At the r²SCAN on HSE06 geometries level, Mo on In's site next to interstitial F in bixbyite In2O3 [Ia-3] (charge +1, spin 1/2, on the In site with 6 O at a mean 2.19 Å, about C1 symmetry, nucleus: In with 6 O at 2.16 to 2.25 Å, 3.42 Å from the atom with the most spin) shows a C_Q(¹¹⁵In) of 161 MHz and a Voronoi spin population of the atom of 0.007 electrons.